Calculated properties

Compound; System; Functional; Remark; ΔE_seg from layer 8 to the top layer (negative values favour segregation) [eV]
H-passivated Ge(111); neutral S atom on Ge's site, surface cell area 1.25 nm²; HSE06-D3(BJ)//r²SCAN+rVV10; "r2SCAN+rVV10 missed its lab check; includes a rearrangement of the surface; the dopant has lost some of that site's bonds"; -0.69